Simulation summary

Within HSE06 hybrid DFT, Cu2SbPS6 in Cm (remark: doubtful: the cell and its end members may not have kept one structure) is found to have an E_mix (ref. CuPS3 and CuSbS3, both C2/m) of 6.610 meV atom⁻¹.